First-principles data

At the LC-ωPBE-D3(BJ)/SMD//B3LYP-D4 level, rupture of the Si–O bond of SiF3-OSiH3 (a molecular model of SiO2) by H2PO4⁻-assisted water attack in aqueous medium (with 3 extra explicit water molecules and 1 M etchant, via an associative route) (remark: this method missed its lab check; in ωB97M-V/SMD it lies below a neighboring minimum, so is no barrier from that side) shows a Gibbs energy of the second transition state relative to the separated reactants (2 H transfers, 25 °C) of -5.1 kJ/mol and a Gibbs energy of the third transition state relative to the separated reactants (H transfer, 25 °C) of 5.5 kJ/mol. At the r2SCAN-D4/SMD//B3LYP-D4 level, the Si-H cleavage reaction between F⁻(aq) and the Si(GeH3)(SiH3)(OH)-H cluster model of SiGe (with 3 extra explicit water molecules and 1 M etchant, via an associative route) (remark: this method missed its lab check; no saddle was found, so a constrained structure stands in for it) shows a Gibbs energy of the second transition state relative to the separated reactants (Si-H breaks, 25 °C) of 72.3 kJ/mol. At the PBE0-D3(BJ)/SMD//B3LYP-D4 level, the aqueous Si(OSiH3)3-OH + HF + H3O⁺ reaction (Si–O cleavage, SiO2 cluster model) (with 3 extra water molecules treated explicitly, 1 mol L⁻¹ preassembled etchant, via an associative pathway) (remark: this method missed its lab check; in ωB97M-V/SMD it lies below a neighboring minimum, so is no barrier from that side) shows a Gibbs energy of the second transition state relative to the separated reactants (H transfer, 25 °C) of 47.8 kJ/mol. According to ωB97M-V/C-PCM//B3LYP-D4, the aqueous cleavage of the Si-O bond of Si(OH)3-OAl(OH)3⁻ (a cluster model of a silicate of Al) by water (helped by H3PO4) (3 further explicit waters, etchant at 1 mol/L, associative path) (remark: this method missed its lab check; in ωB97M-V/SMD it lies below a neighboring minimum, so is no barrier from that side; includes the metal's uptake of water; the metal may hold too few waters; forms with a further bridge, which can be much lower, were left out) has a Gibbs energy of the second transition state relative to the separated reactants (H transfer, 25 °C) of 47.6 kJ/mol. At the ωB97M-V/C-PCM//B3LYP-D4 level, the aqueous cleavage of the Si-O bond of Si(NH2)(OH)2-OSiH3 (a cluster model of silicon oxynitride) by acid hydrolysis with H3O⁺ (3 further explicit waters, etchant at 1 mol/L, associative path) (remark: this method missed its lab check; in ωB97M-V/SMD it lies below a neighboring minimum, so is no barrier from that side) shows a Gibbs energy of the second transition state relative to the separated reactants (H transfer, 25 °C) of 1.8 kJ/mol. According to r2SCAN-D4/SMD//B3LYP-D4, the aqueous cleavage of the Si-O bond of Si(OH)3-OH by HF2⁻ with NH4⁺ (with 3 extra water molecules treated explicitly, 1 mol L⁻¹ preassembled etchant, via an associative pathway) (remark: this method missed its lab check; in ωB97M-V/SMD it lies below a neighboring minimum, so is no barrier from that side) has a Gibbs energy of the second transition state relative to the separated reactants (H transfer, 25 °C) of 24.5 kJ/mol. According to ωB97M-V/C-PCM//B3LYP-D4, the aqueous cleavage of the Si-O bond of Si(NHSiH3)(OSiH3)(OH)-OSiH3 (a cluster model of silicon oxynitride) by HF (3 further explicit waters, etchant at 1 mol/L, associative path) (remark: this method missed its lab check; in ωB97M-V/SMD it lies below a neighboring minimum, so is no barrier from that side) has a Gibbs energy of the second transition state relative to the separated reactants (H transfer, 25 °C) of 44.2 kJ/mol and a Gibbs energy of the third transition state relative to the separated reactants (Si-O breaks, 25 °C) of 42.6 kJ/mol. At the LC-ωPBE-D3(BJ)/SMD//B3LYP-D4 level, the breaking of the Si-O bond of Si(OH)2-O by H3PO4 under aqueous conditions in strained SiO2 modeled as the cyclic cluster Si(OH)2O(SiH2O) (with 3 extra explicit water molecules and 1 M etchant, via an associative route) (remark: this method missed its lab check; in ωB97M-V/SMD it lies below a neighboring minimum, so is no barrier from that side; a structure keeps a stray imaginary mode) shows a Gibbs energy of the second transition state relative to the separated reactants (H transfer, 25 °C) of 3.5 kJ/mol.